Calculated properties

Compound; Space group; Case; Functional; Result
ZrAu2; I4/mmm, #139; fixed TiAu2 cell; revPBE; "density of states within about 0.2 eV of the Fermi level 0.461 states/eV per atom; mean Fermi velocity 2.459 10⁵ m/s"
SiGa; P6_3/mmc, #194; -; DFT-r2SCAN; "density of states within about 0.2 eV of the Fermi level 0.392 states/eV per atom; mean Fermi velocity 12.74 10⁵ m/s"
CaAuAs; P6_3/mmc, #194; -; DFT-PBEsol; "shear modulus (Hill average) 33.43 GPa; Young's modulus (Hill average) 86.43 GPa; elastic constant C11 164.8 GPa; elastic constant C12 90.73 GPa; elastic constant C13 28.00 GPa; elastic constant C33 77.59 GPa"
PbZnTe2; P3m1, #156; -; DFT (LDA); lowest optical phonon at the zone centre (negative if imaginary) 18.18 cm⁻¹